Formula, Space group, Case, Functional, Remark, "∂E^f/∂ε_biax, (001) plane, tensile ε > 0, q = +1, EF = VBM [meV/%]", "Strain coefficient of the formation energy for uniaxial stress along [100], tension positive, charge state q = +1, EF = VBM [meV/%]"
orthorhombic HfO₂, Pca2₁, "oxygen divacancy (v_O–v_O), lowest-energy structure taken separately for each charge", HSE06, the supercell may bias an open shell's anisotropy; not checked against measurements, 33, 10